First-principles data

With transition-state theory on optB88-vdW//r²SCAN+rVV10, we obtain for bis(ethylbenzene)molybdenum adsorbed on a full inhibitor layer of trimethoxy(propyl)silane (bound by Si(nPr)(OMe)3 + H* → SiC5H13O2* + CH4O; 2.8 per nm²) on amorphous SiO2 with 4.1 OH per nm² (1.45 nm² cell, gas at 10 Pa) (remark: not checked against measurements; one patch of a glass that a learned potential made; the slab has a lower form; with estimated vibrations) a log10 of the fractional coverage of physisorbed or chemisorbed intact molecules in equilibrium with the gas at 250 °C, not counting reactions of -6.2.